Calculated properties

Ba2PtPuO6 (#12); r²SCAN; Pt magnetic moment -0.11 Bohr magnetons; Pu magnetic moment 2.13 Bohr magnetons
CuZn2SbSe4 (#121); r²SCAN+rVV10; avg. Bader vol. (Cu) 15.5 Å^3; avg. Bader vol. (Zn) 15.0 Å^3; avg. Bader vol. (Sb) 28.2 Å^3; avg. Bader vol. (Se) 30.7 Å^3
NH4NiPO4·6H2O (Pmn21); r²SCAN+U+rVV10; avg. Bader vol. (N) 17.2 Å^3; avg. Bader vol. (H) 1.8 Å^3; avg. Bader vol. (Ni) 8.9 Å^3; avg. Bader vol. (P) 2.8 Å^3; avg. Bader vol. (O) 16.8 Å^3
Ba2BiV3O11 (P21/c); r²SCAN; barium 5p occupation number per atom 5.9; occupied Ba 5p band center relative to the valence band maximum -10.11 eV; bismuth 6s occupation number per atom 1.8; occupied Bi 6s band center relative to the valence band maximum -7.41 eV; bismuth 6p occupation number per atom 1.2; occupied Bi 6p band center relative to the valence band maximum -3.62 eV
Sr6As3O (#36); r²SCAN+rVV10; minimum strontium–oxygen bond distance d_min 2.36 Å; minimum strontium–arsenic bond distance d_min 3.07 Å
La3GdCu2O8 (#99); r²SCAN+U; formation energy per atom -2.94 eV atom⁻¹
Na3Er3ZrS8 (R-3m); r²SCAN; conduction-band effective mass parallel to the ab plane 0.68 m₀; electron effective mass along c 1.7 m₀
Zr2RhCu (#11); r²SCAN; 4d-projected local density of states at the Fermi level per eV per zirconium atom 0.76; 4d-projected local density of states at the Fermi level per eV per rhodium atom 0.17; 3d-projected local density of states at the Fermi level per eV per copper atom 0.088